DFT results

[DD-r²SCAN] indium gallium zinc oxide [P2/m], complex of Si replacing Ga and an In monovacancy (Si_{Ga}–V_{In}), ordered cation arrangement, at the In site with 6 O nearest neighbours, mean distance 2.19 Å, net magnetization 2 μB in charge state 0 and 1 μB in charge state -1 (remark: one charge is never the lowest (negative U); the same atoms are lower as another defect): ΔQ (0/-1) = 2.99 amu^½ Å, largest atomic displacement between the 0 and -1 charge states = 0.19 angstrom
[r²SCAN+rVV10] a free-standing (11-20) film of 4 cation layers cut from α (corundum, R-3c) Ga2O3, indexed on a 5.0 × 5.0 × 13.4 Å cell, bare (remark: not checked against measurements; the k-mesh can miss a band edge): average ionization potential of the two surfaces = 7.45 eV, electron affinity averaged over both surfaces = 4.99 eV, calculated bandgap (counting any surface states) = 2.45 eV
[r²SCAN with HSE06 band edges] zinc-blende ZnS [F-43m], interstitial N atom (Nᵢ) (remark: a lower state may be missing): maximum stable charge state, q_max = 1 e, minimum stable charge state = -1 e
[HSE06-D3(BJ)//r²SCAN+rVV10] bare anatase TiO₂(101), reaction Ti(dmae)2* + Hdmae(g) → Ti(dmae)3* + H* (on O) (dmae = 2-dimethylaminoethoxide) at a top Ti atom (originally bonded to 5 O), surface unit cell of 1.55 nm² (remark: not checked against measurements; a state may be metastable; crowded by its periodic images): energy of reaction for ligand uptake = -0.40 eV
[r2SCAN] AlSb (F-43m) with 6.25% of the Sb atoms replaced by Te (1.1×10²¹ cm⁻³), ordered neutral dopants, lattice constants fixed at pristine r2SCAN+rVV10 values (remark: the same calculation in HSE06 missed its lab check): Δm*_opt/m*_opt due to SOC (rigid-band undoped host, same electron count) = 1 %
[HSE06] wurtzite aluminium nitride, complex of Ca replacing Al and Mg replacing Al (Ca_{Al}–Mg_{Al}), charge -1, spin 1/2, about Cs symmetry, nucleus: Mg with 4 N at 2.00 to 2.08 Å, part of the defect, 2.08 Å from the atom with the most spin: ²⁵Mg quadrupolar coupling constant CQ = 11.4 MHz, η_EFG = 0.18, atomic spin population (Voronoi partitioning) = 0.000 electrons, s-orbital spin population in the atom's PAW sphere = -0.001 electrons, spin-up minus spin-down p occupation in the atom's PAW sphere = -0.001 electrons, d contribution to the site's PAW-sphere spin magnetisation = 0.001 electrons
[PBEsol on HSE06 geometries] β-Si3N4 [P63/m], B on Si's site next to Ti on Si's site, charge 0, spin 1/2, about Cs symmetry, nucleus: Si with 4 N at 1.73 to 1.74 Å, 3.36 Å from the atom with the most spin, mean of 2 alike: atomic spin population (Voronoi partitioning) = 0.001 electrons
[B3LYP-D4/C-PCM] second transition state in the aqueous cleavage of the Si-H bond of SiF3-H by HF2⁻ with NH4⁺, 3 further explicit waters, etchant at 1 mol/L, its parts already together, associative path; at this point: Si-F forms: internuclear distance of the scissile Si–H bond to the leaving group = 1.465 angstrom, magnitude of the imaginary frequency ν‡ = 44 cm-1, length of the forming Si–F bond = 2.855 angstrom, bond angle between the attacking and departing groups = 69 °
[PBEsol ΔSCF on r²SCAN geometries] diamond-cubic Ge [Fd-3m], Bi on Ge's site next to interstitial H, at the measured lattice, charge 0, atom: Bi with 4 Ge at 2.69 to 3.02 Å, part of the defect (remark: such values missed their lab check, which had only other elements; one k-point can split like atoms by about 0.3 eV; the frozen core may make Bi's shifts too large): Bi 4f BE shift referenced to the bismuth-on-germanium defect with charge +1 = -0.60 eV
[HSE06] adjacent substitutional niobium (on the molybdenum site) and fluorine (on the sulfur site) in free-standing monolayer 2H-MoS₂ (remark: not checked against measurements): formation energy when neutral (from bcc Nb, F2 gas, bcc Mo and α-S) = -2.41 eV
[HSE06 on r²SCAN geometries] indium monophosphide [F-43m], sulfur on the phosphorus sublattice at the In-core 90° Shockley partial dislocation, Burgers vector 1/6⟨112⟩, line along ⟨110⟩, glide plane (111), core structure: glide set, with the double-period reconstruction, one defect per 16.7 Å of line (remark: not checked against measurements): ground-state charge of the core-segregated defect, Fermi level 64% of the gap above the valence band edge = 1 e, ground-state charge of the defect in bulk material away from the dislocation, Fermi level 64% of the gap above the valence band edge = 1 e
[r²SCAN + T-matrix and Boltzmann transport] sphalerite zinc telluride, C replacing Zn (C_{Zn}), charge state 0, 1×10²⁰ defects per cm³ (remark: this method missed its lab check): average inverse phonon lifetime due to defects at 0.5 THz = 0.34 ns⁻¹, average inverse phonon lifetime due to defects at 1 THz = 12 ns⁻¹, average inverse phonon lifetime due to defects at 1.5 THz = 44 ns⁻¹, average inverse phonon lifetime due to defects at 2 THz = 45 ns⁻¹
[r2SCAN] a C dangling bond (backed by three Si, a C adatom over a second-layer C) with added F near the interface of nitrided SiO2 on the polar faces of 4H-SiC, 0.4 Å into the amorphous SiO2 from interface 1, the Si face, (0001), of 4H-SiC against nitrided SiO2 (remark: one site in one model; the site was built around H, so may be tight; a lower structure may be missing; not checked against measurements): E_bind of F (isolated-atom reference, positive = stable against loss of the atom), same charge +1 with and without the atom = 1.22 eV, E_bind of F (isolated-atom reference, positive = stable against loss of the atom), same charge 0 with and without the atom = 5.00 eV, energy gained on binding a free F atom with the Fermi level at the top of the 4H-SiC valence band = 2.95 eV, F binding energy Eb (free-atom reference, positive if bound, EF at 4H-SiC midgap) = 4.25 eV, binding energy relative to an isolated F atom with the Fermi level at the conduction band minimum of 4H-SiC (positive = bound) = 5.00 eV
[PBEsol on rescaled r²SCAN geometries] tantalum monoarsenide [I4₁md], substrate-free layer, 2.93 nm thick, parallel to the (001) plane, thickness: 20 atomic layers, surfaces: nonequivalent, top termination: Ta: g(EF), electronic density of states per atom at the Fermi level = 0.277 states/(eV atom)
[PBE0-D3(BJ)//ωB97X-D3(BJ)] intermediate of the gas-phase ligand exchange TiCpCl3 + Al(CH3)3 → Ti(CH3)Cl3 + Al(CH3)2Cp, S = 0, new bonds formed and old bonds not yet broken (remark: not checked against measurements): enthalpy relative to the separated reactants at 298 K = 97.1 kJ mol⁻¹
[HSE06] interstitial hydrogen near the interface between HfO₂ and Ge(001), 0.2 Å into the amorphous HfO2 from interface 1, the upper (001) face of Ge against HfO2, bonded to 1 O at charge +1, bonded to 1 O at charge -1 (remark: one site in one model; one charge is only metastable; includes a wider rearrangement of the stack; the H stays a proton, with its electrons on the stack's own atoms; not converged with the cell's size; this method missed its lab check; includes rebonding): ΔQ (+1/-1) = 36.9 amu^½ Å
[harmonic transition-state theory on rev-vdW-DF2] conversion of adsorbed RhCl(PF₃)₂ and adsorbed boron into adsorbed Rh(PF₃)₂ and adsorbed BCl on Rh(100) (remark: this method missed its lab check on barriers; a bond is so stretched that an adsorbate may be little more than its pieces; the barrier may be far too high, as the path may not begin at the reactant's lowest pose): lg(kf/s⁻¹) at 200 °C, site-normalised, unit coverages = 2.9, lg(kf/s⁻¹) at 300 °C, site-normalised, unit coverages = 4.6, lg(kf/s⁻¹) at 400 °C, site-normalised, unit coverages = 5.8
[transition-state theory with Eckart tunneling on r²SCAN-D4//ωB97X-D3(BJ)] SiH₂I₂(g) + Si(CH₃)₃(N(CH₃)₂)(g) → SiHI₂N(CH₃)₂(g) + SiH(CH₃)₃(g) (remark: not checked against measurements): common logarithm of the high-pressure limiting rate coefficient in cm³ molecule⁻¹ s⁻¹ at 100 °C = -29.7, common logarithm of the high-pressure limiting rate coefficient in cm³ molecule⁻¹ s⁻¹ at 200 °C = -27.0, common logarithm of the high-pressure limiting rate coefficient in cm³ molecule⁻¹ s⁻¹ at 300 °C = -25.2, common logarithm of the high-pressure limiting rate coefficient in cm³ molecule⁻¹ s⁻¹ at 400 °C = -23.9
[HSE06] vacant Ge site near the boundary between Al₂O₃ and a Ge(001) substrate, 3.3 Å into the germanium beneath its Al₂O₃-covered top (001) surface (interface 1), position bonded to 4 Ge (remark: one site in one model; not converged with the cell's size; this method missed its lab check): effective correlation energy U (negative for negative-U behavior), charge state -3 = 0.27 eV
[HSE06//r²SCAN+rVV10] 4H-SiC(000-1) with each top C singly capped by H, 3.1 H per nm² of which are replaced by Cl, reaction H(surface) + HCl(g) → Cl(surface) + H2(g), surface unit cell of 0.98 nm² (remark: r2SCAN+rVV10 missed its lab check on metals; on the hexagonally stacked one of this polytype's two terraces): mean reaction energy between zero coverage and this coverage = 0.98 eV, mean energy change of the reaction on going from 1.0 nm⁻² to this coverage = 1.00 eV
[PBEsol on HSE06 geometries] ordered Hf₀.₅Zr₀.₅O₂ [Pc], complex of C replacing O and Ti replacing Hf (C_{O}–Ti_{Hf}), polar orthorhombic phase, Hf and Zr in alternate (001) planes, charge -1, spin 1/2, on the O site with 2 Hf and 1 Zr at a mean 2.11 Å, about C1 symmetry, nucleus: Ti with 1 C at 1.90 Å and 6 O at 2.06 to 2.42 Å, part of the defect, 1.9 Å from the atom with the most spin (remark: not checked against measurements; this charge is never the stable one): ⁴⁷Ti quadrupolar coupling constant = -51.4 MHz
[r²SCAN-D4//ωB97X-D3(BJ)] reactant complex of the gas-phase reaction Hf(CH3O)(MeCp)2(CH3) + HOSiH2OSiH2OH → Hf(OSiH2OSiH2OH)(CH3O)(MeCp)(CH3) + MeCpH, singlet; path: direct proton transfer from the second OH; second reactant: a molecular model of a pair of neighbouring silanols; surface modeled: silica; MeCpH: 1-methylcyclopentadiene (remark: not checked against measurements): enthalpy relative to the separated reactants at 298 K = -57.6 kJ mol⁻¹
[B3LYP-D4/C-PCM] first transition state in the aqueous oxidation of the Ge-Ge bond of Ge(GeH3)(OH)F-GeH3 (a cluster model of germanium) by HO2⁻, 3 further explicit waters, etchant at 1 mol/L, multistep oxidation; at this point: Ge-O forms: r(Ge–Ge_leaving) = 2.451 angstrom, magnitude of the imaginary frequency ν‡ = 48 cm-1, length of the forming Ge–O bond = 3.374 angstrom, bond angle between the attacking and departing groups = 76 °
[r²SCAN+rVV10] rock-salt MgO with 1 Zr for Mg and 2 Li for Mg in 16 formula units, lowest arrangement found, stress-free, space group Cm (remark: not checked against measurements): calculated bandgap = 5.24 eV